Simulation summary

According to DFT (PBEsol), potassium antimonide (No. 194) (remark: doubtful) has a direction-averaged hole mass mh (harmonic mean) of 1.319 m0.
At the PET-OMat-S+D3(BJ) (machine-learned potential) level, ordered AlP₀.₅As₀.₅ (No. 156) (-2.4% (112̄0) biaxial strain) shows a mean atomic volume of 20.8 A^3/atom.